the gas-phase dissociative ionization e⁻ + MnCp(CO)(NCMe) → Mn(CO)(NCMe)⁺ (rearranged) + Cp + 2 e⁻ (NCMe: acetonitrile) was studied in B2GP-PLYP-D3(BJ)//ωB97X-D3(BJ) (remark: not checked against measurements; a ground state's spin is unsure; spin-contaminated), where its 0 K thermochemical threshold energy equals 8.48 eV.
Within r2SCAN-D4//ωB97X-D3(BJ), the gas-phase dissociative ionization e⁻ + AsCl2(hmds) → AsCl2 + hmds⁺ (rearranged) + 2 e⁻ (hmds: bis(trimethylsilyl)amido) (remark: not checked against measurements) is found to have a 0 K thermochemical threshold energy of 8.72 eV.
Within PBE0-D3(BJ)//ωB97X-D3(BJ), the gas-phase dissociative ionization e⁻ + Co(NH2)(iPr-amd) → Co(NH2)⁺ + iPr-amd + 2 e⁻ (iPr-amd: N,N'-diisopropylacetamidinato) (remark: not checked against measurements) is found to have a 0 K thermochemical threshold energy of 11.12 eV.
the gas-phase dissociative ionization e⁻ + As(iPr)3 → As(iPr)2 + iPr⁺ + 2 e⁻ was studied in r2SCAN-D4//ωB97X-D3(BJ) (remark: not checked against measurements), where its 0 K thermochemical threshold energy equals 9.57 eV.
Within B2GP-PLYP-D3(BJ)//ωB97X-D3(BJ), the gas-phase dissociative ionization e⁻ + NbCl5(NHMe2) → NbCl4(NHMe2)⁺ + Cl + 2 e⁻ (remark: not checked against measurements) is found to have a 0 K thermochemical threshold energy of 10.09 eV.
Within r2SCAN-D4//ωB97X-D3(BJ), the gas-phase ion-pair formation e⁻ + Mg(SiMe3)Cl → Mg(SiMe3)⁺ + Cl⁻ + e⁻ (remark: not checked against measurements) is found to have a 0 K thermochemical threshold energy of 7.13 eV.
Within B2GP-PLYP-D3(BJ)//ωB97X-D3(BJ), the gas-phase dissociative ionization e⁻ + BMe2(dmae) → BMe(dmae)⁺ + CH3 + 2 e⁻ (dmae: 2-dimethylaminoethoxo) (remark: not checked against measurements) is found to have a 0 K thermochemical threshold energy of 7.66 eV.
the gas-phase dissociative ionization e⁻ + BH(iPr)2 → B(iPr)2 + H⁺ + 2 e⁻ was studied in PBE0-D3(BJ)//ωB97X-D3(BJ) (remark: not checked against measurements), where its 0 K thermochemical threshold energy equals 17.87 eV.
Within PBE0-D3(BJ)//ωB97X-D3(BJ), the gas-phase ion-pair formation e⁻ + ZrPh(OMe)3 → Zr(OMe)3⁺ + Ph⁻ + e⁻ (remark: not checked against measurements) is found to have a 0 K thermochemical threshold energy of 8.36 eV.
the gas-phase ion-pair formation e⁻ + S(OEt)2 → S(OEt)⁻ + OEt⁺ (rearranged) + e⁻ was studied in ωB97M-V//ωB97X-D3(BJ) (remark: not checked against measurements), where its 0 K thermochemical threshold energy equals 7.30 eV.
the ion-pair process e⁻ + MoCl₅(NiPr₂)(g) → MoCl₅⁻(g) + NiPr₂⁺(g, rearranged) + e⁻ was studied in r2SCAN-D4//ωB97X-D3(BJ) (remark: not checked against measurements), where its 0 K thermochemical threshold energy equals 1.92 eV.
Within B2GP-PLYP-D3(BJ)//ωB97X-D3(BJ), the gas-phase dissociative electron attachment e⁻ + Cu(hfac)2 → Cu(hfac) + hfac⁻ (hfac: hexafluoroacetylacetonato) (remark: not checked against measurements) is found to have a 0 K thermochemical threshold energy of -1.33 eV.
electron-impact ionization of gaseous MoCl₅(hmds) with loss of the hmds ligand as a neutral, giving MoCl₅⁺ and 2 outgoing electrons (hmds: bis(trimethylsilyl)amido) was studied in ωB97M-V//ωB97X-D3(BJ) (remark: not checked against measurements), where its 0 K thermochemical threshold energy equals 10.80 eV.
Within PBE0-D3(BJ)//ωB97X-D3(BJ), the gas-phase dissociative ionization e⁻ + CoCp(CO)(NMe3) → CoCp(NMe3) + CO⁺ + 2 e⁻ (remark: not checked against measurements; the double hybrid and the other functionals disagree; a ground state's spin is unsure) is found to have a 0 K thermochemical threshold energy of 15.30 eV.
Within CCSD(T)//ωB97X-D3(BJ), the gas-phase dissociative ionization e⁻ + GaMe2(SMe) → GaMe2 + SMe⁺ (rearranged) + 2 e⁻ (remark: not checked against measurements) is found to have a 0 K thermochemical threshold energy of 11.53 eV.
the gas-phase ion-pair formation e⁻ + Fe(CO)4(NMe3) → Fe(CO)4⁻ + NMe3⁺ + e⁻ was studied in ωB97M-V//ωB97X-D3(BJ) (remark: not checked against measurements; the double hybrid and the other functionals disagree), where its 0 K thermochemical threshold energy equals 6.83 eV.